Calculated properties

TiHfCN (space group P4/mmm), neutral C monovacancy, 32-atom cell by DFT (r2SCAN) → average outward relaxation of the first-neighbor shell around the defect 0.105 Å, maximum host-atom displacement Δr_max 0.127 Å
Ti₈CN₃ (space group P4̄m2), neutral Ti monovacancy (site 3 of 4), 24-atom cell by DFT (r2SCAN) → average outward relaxation of the first-neighbor shell around the defect 0.044 Å, maximum host-atom displacement Δr_max 0.175 Å
KNa₂AsI₆ (space group R3), neutral K monovacancy, 40-atom cell by DFT (r2SCAN) → average outward relaxation of the first-neighbor shell around the defect -0.144 Å, maximum host-atom displacement Δr_max 0.255 Å
MgSc2In (space group Cmcm), neutral Sc-on-In antisite, 32-atom cell by DFT (r2SCAN) → average outward relaxation of the first-neighbor shell around the defect -0.004 Å, maximum host-atom displacement Δr_max 0.103 Å
TaNbRu₄Co₂ (space group P4/mmm), neutral Co-on-Ru antisite, 32-atom cell by DFT (r2SCAN) → average outward relaxation of the first-neighbor shell around the defect -0.028 Å, maximum host-atom displacement Δr_max 0.036 Å
MgVCo2 (space group P4/mmm), neutral Mg vacancy, 32-atom cell by DFT (r2SCAN) (remark: doubtful) → average outward relaxation of the first-neighbor shell around the defect -0.021 Å, maximum host-atom displacement Δr_max 0.122 Å
UPb₂TeO₈ (space group P2₁/c), neutral O monovacancy (site 2 of 4), 24-atom cell by hybrid DFT (HSE06) → average outward relaxation of the first-neighbor shell around the defect -0.004 Å, maximum host-atom displacement Δr_max 0.244 Å
Al₆PAs₅ (space group C222), neutral Al monovacancy (next to 4 As), 48-atom cell by hybrid DFT (HSE06) → average outward relaxation of the first-neighbor shell around the defect -0.056 Å, maximum host-atom displacement Δr_max 0.104 Å
Co₃Ag₂Al₃ (space group C2), neutral Al-on-Ag antisite (next to 2 Ag, 5 Al and 5 Co), 32-atom cell by DFT (r2SCAN) → average outward relaxation of the first-neighbor shell around the defect -0.050 Å, maximum host-atom displacement Δr_max 0.142 Å
CaCu₆Sb₄ (space group P3), neutral Cu monovacancy (7-fold site), 33-atom cell by DFT (r2SCAN) → average outward relaxation of the first-neighbor shell around the defect -0.056 Å, maximum host-atom displacement Δr_max 0.226 Å
Ga₃AlP₂As₂ (space group Cmm2), neutral Al-on-As antisite, 32-atom cell by DFT (r2SCAN) → average outward relaxation of the first-neighbor shell around the defect 0.048 Å, maximum host-atom displacement Δr_max 0.132 Å
NbMoS2Se2 (space group P-1), neutral Mo-on-Se antisite (next to 2 Mo and 1 Nb), 24-atom cell by r2SCAN+rVV10 → average outward relaxation of the first-neighbor shell around the defect -0.123 Å, maximum host-atom displacement Δr_max 0.190 Å
Sn₃Ge₇Si₂ (space group Cm), neutral Ge monovacancy (site 2 of 7), 36-atom cell by DFT (r2SCAN) → average outward relaxation of the first-neighbor shell around the defect -0.582 Å, maximum host-atom displacement Δr_max 2.125 Å
HfTiN₂ (space group I4₁/amd), neutral Ti monovacancy, 32-atom cell by DFT (r2SCAN) → average outward relaxation of the first-neighbor shell around the defect 0.091 Å, maximum host-atom displacement Δr_max 0.095 Å
GaAl5P3As3 (space group Pm), neutral Ga-on-As antisite (site 3 of 3), 24-atom cell by DFT (r2SCAN) → average outward relaxation of the first-neighbor shell around the defect 0.057 Å, maximum host-atom displacement Δr_max 0.116 Å
Ti₃V₂C₅ (space group C2/m), neutral vanadium monovacancy, 30-atom cell by DFT (r2SCAN) → average outward relaxation of the first-neighbor shell around the defect 0.085 Å, maximum host-atom displacement Δr_max 0.118 Å
Mg₂HgZn₂S₅ (space group Cm), neutral S monovacancy (next to 3 Mg and 1 Zn), 30-atom cell by DFT-PBEsol → average outward relaxation of the first-neighbor shell around the defect -0.291 Å, maximum host-atom displacement Δr_max 0.477 Å
Hf₃Ta₄C₇ (space group P1), neutral C monovacancy (site 1 of 7), 42-atom cell by DFT (r2SCAN) → average outward relaxation of the first-neighbor shell around the defect 0.110 Å, maximum host-atom displacement Δr_max 0.147 Å
WMo₃P₆As₂ (space group Cm), neutral W-on-As antisite (next to 3 Mo and 1 P), 36-atom cell by DFT (r2SCAN) → average outward relaxation of the first-neighbor shell around the defect 0.030 Å, maximum host-atom displacement Δr_max 0.119 Å
Nb₂TiSiC₄ (space group P3m1), neutral Nb monovacancy (site 1 of 2), 32-atom cell by DFT (r2SCAN) → average outward relaxation of the first-neighbor shell around the defect 0.086 Å, maximum host-atom displacement Δr_max 0.221 Å
Sc₂CuAl (space group P4/mmm), neutral Sc monovacancy, 32-atom cell by DFT (r2SCAN) → average outward relaxation of the first-neighbor shell around the defect -0.036 Å, maximum host-atom displacement Δr_max 0.695 Å
SiSn (space group Pmm2), neutral Si monovacancy (site 6 of 6), 24-atom cell by DFT (r2SCAN) → average outward relaxation of the first-neighbor shell around the defect -0.006 Å, maximum host-atom displacement Δr_max 0.136 Å
MnPt₄Ni₅ (space group P4/m), neutral Ni monovacancy (next to 2 Mn, 4 Ni and 6 Pt), 30-atom cell by DFT-PBEsol → average outward relaxation of the first-neighbor shell around the defect -0.019 Å, maximum host-atom displacement Δr_max 0.072 Å
Ti₂NbRu₆Al₃ (space group C2/m), neutral Ti-on-Ru antisite (next to 4 Al, 1 Nb and 3 Ti), 24-atom cell by DFT (r2SCAN) → average outward relaxation of the first-neighbor shell around the defect 0.093 Å, maximum host-atom displacement Δr_max 0.130 Å